{"compound": "In-Ga-O in the amorphous phase (In:Ga at. ratio 2:1)", "system": "O atom (of a hydroxyl; neighbours In at 2.17 Å (which has 6 O), In at 2.20 Å (6 O), In at 2.44 Å (6 O); H at 1.020 Å; 1.02 Å from the defect) at interstitial H (charge +1; as a hydroxyl; nearest metals In at 2.5 Å, In at 2.6 Å, In at 2.8 Å, Ga at 2.8 Å and In at 3.1 Å)", "method": "r2SCAN with a full core hole", "remark": "such values missed their lab check; a learned potential made the glass", "shift of the onset of the O K-edge absorption (relative to the same atom without the defect) [eV]": 1.85, "shift of the centroid of the O K-edge absorption (relative to the same atom without the defect) [eV]": 0.91}
{"compound": "Ga-Zn-O in the amorphous phase (Ga:Zn at. ratio 2:1)", "system": "O atom (neighbours Ga at 1.87 Å (which has 3 O), Ga at 1.88 Å (5 O), Ga at 1.98 Å (5 O); 3.06 Å from the defect) at an O vacancy (charge 0; the missing O was bonded to 3 Ga; nearest metals Ga at 1.4 Å, Ga at 1.6 Å, Ga at 2.0 Å, Zn at 3.4 Å and Ga at 3.5 Å)", "method": "LAK with a full core hole on r2SCAN geometries", "remark": "such values missed their lab check; a learned potential made the glass", "shift of the onset of the O K-edge absorption (relative to the same atom without the defect) [eV]": -1.01, "shift of the centroid of the O K-edge absorption (relative to the same atom without the defect) [eV]": 0.13}
{"compound": "amorphous oxide with a metal composition of In:Ga:Zn = 2:3:1", "system": "O atom (neighbours Ga at 1.86 Å (which has 4 O), Zn at 2.15 Å (5 O), In at 2.19 Å (5 O), In at 2.23 Å (6 O); 3.33 Å from the defect) at an O vacancy (charge 0; the missing O was bonded to 2 In and 2 Ga; nearest metals Ga at 1.7 Å, In at 1.9 Å, Ga at 2.6 Å, In at 2.7 Å and Ga at 3.6 Å)", "method": "r2SCAN with a full core hole", "remark": "such values missed their lab check; a learned potential made the glass", "shift of the onset of the O K-edge absorption (relative to the same atom without the defect) [eV]": 0.21, "shift of the centroid of the O K-edge absorption (relative to the same atom without the defect) [eV]": 0.11}
{"compound": "amorphous oxide with a metal composition of In:Ga:Zn = 2:1:3", "system": "O atom (neighbours Zn at 1.98 Å (which has 4 O), Zn at 2.00 Å (5 O), Zn at 2.08 Å (4 O), In at 2.18 Å (5 O); 2.71 Å from the defect) at an O vacancy (charge +2; the missing O was bonded to 2 In and 1 Zn; nearest metals Zn at 2.3 Å, In at 2.3 Å, In at 2.8 Å, In at 3.1 Å and In at 3.2 Å)", "method": "r2SCAN with half a core hole", "remark": "such values missed their lab check; a learned potential made the glass", "shift of the onset of the O K-edge absorption (relative to the same atom without the defect) [eV]": -0.43, "shift of the centroid of the O K-edge absorption (relative to the same atom without the defect) [eV]": 0.06}
{"compound": "amorphous In-Ga-Zn oxide (In:Ga:Zn = 3:1:2)", "system": "O atom (of a hydroxyl; neighbours Ga at 1.86 Å (which has 5 O), In at 2.11 Å (6 O); H at 1.015 Å; 1.01 Å from the defect) at interstitial H (charge +1; as a hydroxyl; nearest metals Ga at 2.3 Å, In at 2.7 Å, In at 2.7 Å, In at 2.9 Å and In at 2.9 Å)", "method": "r2SCAN with a full core hole", "remark": "such values missed their lab check; a learned potential made the glass; includes a lasting rearrangement of the glass", "shift of the onset of the O K-edge absorption (relative to the same atom without the defect) [eV]": 1.39, "shift of the centroid of the O K-edge absorption (relative to the same atom without the defect) [eV]": 1.50}
{"compound": "In-Ga-O in the amorphous phase (In:Ga at. ratio 1:5)", "system": "O atom (of a hydroxyl; neighbours Ga at 1.91 Å (which has 4 O), Ga at 1.97 Å (5 O); H at 0.999 Å; 1.0 Å from the defect) at interstitial H (charge +1; as a hydroxyl; nearest metals Ga at 2.3 Å, Ga at 2.4 Å, Ga at 2.5 Å, In at 3.1 Å and In at 3.2 Å)", "method": "r2SCAN with half a core hole", "remark": "such values missed their lab check; a learned potential made the glass", "shift of the onset of the O K-edge absorption (relative to the same atom without the defect) [eV]": 2.02, "shift of the centroid of the O K-edge absorption (relative to the same atom without the defect) [eV]": 1.60}
{"compound": "In-Zn-O in the amorphous phase (In:Zn at. ratio 1:5)", "system": "O atom (of a hydroxyl; neighbours Zn at 2.01 Å (which has 4 O), Zn at 2.08 Å (5 O), In at 2.25 Å (5 O); H at 0.991 Å; 0.99 Å from the defect) at interstitial H (charge +1; as a hydroxyl; nearest metals Zn at 2.4 Å, In at 2.8 Å, Zn at 2.8 Å, Zn at 2.8 Å and In at 2.9 Å)", "method": "LAK with a full core hole on r2SCAN geometries", "remark": "such values missed their lab check; a learned potential made the glass; includes a lasting rearrangement of the glass", "shift of the onset of the O K-edge absorption (relative to the same atom without the defect) [eV]": 1.69, "shift of the centroid of the O K-edge absorption (relative to the same atom without the defect) [eV]": 1.15}
{"compound": "In2O3 in the amorphous state", "system": "O atom (of a hydroxyl; neighbours In at 2.19 Å (which has 6 O), In at 2.32 Å (6 O), In at 2.43 Å (7 O); H at 0.976 Å; 0.98 Å from the defect) at interstitial H (charge +1; as a hydroxyl; nearest metals In at 2.4 Å, In at 2.7 Å, In at 2.7 Å, In at 2.8 Å and In at 2.8 Å)", "method": "LAK with a full core hole on r2SCAN geometries", "remark": "such values missed their lab check; a learned potential made the glass", "shift of the onset of the O K-edge absorption (relative to the same atom without the defect) [eV]": 2.09, "shift of the centroid of the O K-edge absorption (relative to the same atom without the defect) [eV]": 1.12}
{"compound": "amorphous InGaZnO4 cooled from the melt at 270 K/ps", "system": "O atom (of a hydroxyl; neighbours Zn at 2.03 Å (which has 4 O), Zn at 2.07 Å (4 O), In at 2.33 Å (6 O); H at 0.965 Å; 0.97 Å from the defect) at interstitial H (charge +1; as a hydroxyl; nearest metals Zn at 2.6 Å, Zn at 2.6 Å, Zn at 2.7 Å, In at 2.9 Å and Ga at 3.1 Å)", "method": "LAK with a full core hole on r2SCAN geometries", "remark": "such values missed their lab check; a learned potential made the glass", "shift of the onset of the O K-edge absorption (relative to the same atom without the defect) [eV]": 1.08, "shift of the centroid of the O K-edge absorption (relative to the same atom without the defect) [eV]": 0.67}
{"compound": "amorphous In-Ga-Zn oxide (In:Ga:Zn = 5:1:3)", "system": "O atom (of a hydroxyl; neighbours Ga at 1.87 Å (which has 4 O), In at 2.18 Å (5 O); H at 0.990 Å; 0.99 Å from the defect) at interstitial H (charge +1; as a hydroxyl; nearest metals In at 2.5 Å, Ga at 2.5 Å, Zn at 2.9 Å, In at 2.9 Å and In at 3.1 Å)", "method": "LAK with a full core hole on r2SCAN geometries", "remark": "such values missed their lab check; a learned potential made the glass; includes a lasting rearrangement of the glass", "shift of the onset of the O K-edge absorption (relative to the same atom without the defect) [eV]": 2.03, "shift of the centroid of the O K-edge absorption (relative to the same atom without the defect) [eV]": 1.33}
{"compound": "amorphous oxide with a metal composition of In:Ga:Zn = 1:3:2", "system": "O atom (neighbours Ga at 1.92 Å (which has 4 O), Ga at 1.97 Å (4 O), In at 2.18 Å (5 O); 2.51 Å from the defect) at an O vacancy (charge +2; the missing O was bonded to 1 In and 2 Ga; nearest metals Ga at 2.3 Å, In at 2.3 Å, Ga at 2.8 Å, Ga at 3.2 Å and Ga at 3.2 Å)", "method": "r2SCAN with a full core hole", "remark": "such values missed their lab check; a learned potential made the glass", "shift of the onset of the O K-edge absorption (relative to the same atom without the defect) [eV]": -0.47, "shift of the centroid of the O K-edge absorption (relative to the same atom without the defect) [eV]": -0.11}
{"compound": "amorphous In-Zn oxide (In:Zn = 1:3)", "system": "O atom (of those within 4 Å) whose 1s level changes most at an O vacancy (charge 0)", "method": "r2SCAN with a full core hole", "remark": "such values missed their lab check; a learned potential made the glass; most sites may ionize in a larger cell; some sites aren't minima in HSE06; some sites include a lasting rearrangement of the glass", "shift of the onset of the O K-edge absorption (relative to the same atom without the defect, highest of 27 sites) [eV]": 0.34, "scatter (1σ) of the shift of the onset of the O K-edge absorption (over 27 sites) [eV]": 0.26, "shift of the onset of the O K-edge absorption (relative to the same atom without the defect, mean over the 3 sites where it's bonded to 2 In and 2 Zn) [eV]": -0.33, "shift of the onset of the O K-edge absorption (relative to the same atom without the defect, mean over the 4 sites where it's bonded to 3 In and 1 Zn) [eV]": -0.45, "shift of the onset of the O K-edge absorption (relative to the same atom without the defect, mean over the 11 sites where it's bonded to 1 In and 3 Zn) [eV]": -0.20, "shift of the onset of the O K-edge absorption (relative to the same atom without the defect, mean over the 7 sites where it's bonded to 4 Zn) [eV]": -0.15}
{"compound": "amorphous oxide with a metal composition of In:Ga:Zn = 2:1:1", "system": "O atom (neighbours Ga at 1.82 Å (which has 4 O), Zn at 1.99 Å (4 O), In at 2.09 Å (5 O); 2.85 Å from the defect) at an O vacancy (charge +2; the missing O was bonded to 2 In and 1 Ga; nearest metals In at 2.2 Å, Ga at 2.9 Å, Zn at 3.2 Å, In at 3.4 Å and Ga at 3.8 Å)", "method": "LAK with a full core hole on r2SCAN geometries", "remark": "such values missed their lab check; a learned potential made the glass", "shift of the onset of the O K-edge absorption (relative to the same atom without the defect) [eV]": -0.54, "shift of the centroid of the O K-edge absorption (relative to the same atom without the defect) [eV]": 0.00}
{"compound": "In-Ga-O in the amorphous phase (In:Ga at. ratio 1:2)", "system": "O atom (neighbours Ga at 1.82 Å (which has 3 O), Ga at 1.89 Å (5 O), In at 2.10 Å (6 O); 2.7 Å from the defect) at an O vacancy (charge 0; the missing O was bonded to 3 Ga; nearest metals Ga at 1.4 Å, Ga at 1.6 Å, Ga at 2.3 Å, In at 3.2 Å and In at 3.7 Å)", "method": "r2SCAN with a full core hole", "remark": "such values missed their lab check; a learned potential made the glass; includes a lasting rearrangement of the glass", "shift of the onset of the O K-edge absorption (relative to the same atom without the defect) [eV]": -0.07, "shift of the centroid of the O K-edge absorption (relative to the same atom without the defect) [eV]": 0.15}
{"compound": "Ga-Zn-O in the amorphous phase (Ga:Zn at. ratio 5:1)", "system": "O atom (of a hydroxyl; neighbours Ga at 1.95 Å (which has 4 O), Ga at 1.99 Å (5 O); H at 0.977 Å; 0.98 Å from the defect) at interstitial H (charge +1; as a hydroxyl; nearest metals Ga at 2.5 Å, Ga at 2.5 Å, Zn at 2.6 Å, Zn at 2.9 Å and Ga at 3.1 Å)", "method": "r2SCAN with a full core hole", "remark": "such values missed their lab check; a learned potential made the glass", "shift of the onset of the O K-edge absorption (relative to the same atom without the defect) [eV]": 1.56, "shift of the centroid of the O K-edge absorption (relative to the same atom without the defect) [eV]": 0.90}
{"compound": "In-Zn-O in the amorphous phase (In:Zn at. ratio 1:2)", "system": "O atom (neighbours Zn at 1.93 Å (which has 4 O), In at 2.05 Å (5 O), In at 2.13 Å (6 O); 3.23 Å from the defect) at an O vacancy (charge +2; the missing O was bonded to 3 Zn; nearest metals Zn at 2.1 Å, Zn at 2.2 Å, Zn at 2.8 Å, Zn at 2.8 Å and Zn at 3.2 Å)", "method": "r2SCAN with half a core hole", "remark": "such values missed their lab check; a learned potential made the glass", "shift of the onset of the O K-edge absorption (relative to the same atom without the defect) [eV]": -0.35, "shift of the centroid of the O K-edge absorption (relative to the same atom without the defect) [eV]": -0.03}
{"compound": "amorphous oxide with a metal composition of In:Ga:Zn = 1:4:1", "system": "O atom (of a hydroxyl; neighbours Ga at 2.03 Å (which has 5 O), In at 2.22 Å (6 O), In at 2.23 Å (5 O); H at 0.963 Å; 0.96 Å from the defect) at interstitial H (charge +1; as a hydroxyl; nearest metals Zn at 2.4 Å, Ga at 2.5 Å, Ga at 2.5 Å, In at 2.7 Å and In at 2.8 Å)", "method": "r2SCAN with half a core hole", "remark": "such values missed their lab check; a learned potential made the glass", "shift of the onset of the O K-edge absorption (relative to the same atom without the defect) [eV]": 2.56, "shift of the centroid of the O K-edge absorption (relative to the same atom without the defect) [eV]": 1.49}
{"compound": "Ga-Zn-O in the amorphous phase (Ga:Zn at. ratio 1:5)", "system": "O atom (neighbours Zn at 1.96 Å (which has 4 O), Zn at 1.97 Å (3 O), Zn at 2.05 Å (4 O), Zn at 2.09 Å (4 O); 2.95 Å from the defect) at an O vacancy (charge 0; the missing O was bonded to 2 Ga and 1 Zn; nearest metals Ga at 1.6 Å, Ga at 1.8 Å, Zn at 2.5 Å, Zn at 3.0 Å and Zn at 3.4 Å)", "method": "r2SCAN with half a core hole", "remark": "such values missed their lab check; a learned potential made the glass", "shift of the onset of the O K-edge absorption (relative to the same atom without the defect) [eV]": -0.27, "shift of the centroid of the O K-edge absorption (relative to the same atom without the defect) [eV]": -0.10}
{"compound": "In-Zn-O in the amorphous phase (In:Zn at. ratio 2:1)", "system": "O atom (neighbours Zn at 1.96 Å (which has 4 O), In at 2.16 Å (5 O), In at 2.31 Å (5 O), In at 2.38 Å (6 O); 2.37 Å from the defect) at an O vacancy (charge +2; the missing O was bonded to 4 In; nearest metals In at 2.0 Å, In at 2.1 Å, In at 2.3 Å, In at 2.6 Å and In at 3.4 Å)", "method": "r2SCAN with half a core hole", "remark": "such values missed their lab check; a learned potential made the glass", "shift of the onset of the O K-edge absorption (relative to the same atom without the defect) [eV]": -0.44, "shift of the centroid of the O K-edge absorption (relative to the same atom without the defect) [eV]": 0.01}
{"compound": "amorphous oxide with a metal composition of In:Ga:Zn = 2:1:2", "system": "O atom (neighbours In at 2.09 Å (which has 4 O), In at 2.12 Å (5 O), Zn at 2.17 Å (4 O), In at 2.18 Å (5 O); 2.32 Å from the defect) at an O vacancy (charge +2; the missing O was bonded to 2 In, 1 Ga and 1 Zn; nearest metals Ga at 2.1 Å, Zn at 2.4 Å, In at 2.4 Å, In at 2.7 Å and Ga at 3.0 Å)", "method": "LAK with a full core hole on r2SCAN geometries", "remark": "such values missed their lab check; a learned potential made the glass; includes a lasting rearrangement of the glass", "shift of the onset of the O K-edge absorption (relative to the same atom without the defect) [eV]": 0.29, "shift of the centroid of the O K-edge absorption (relative to the same atom without the defect) [eV]": -0.30}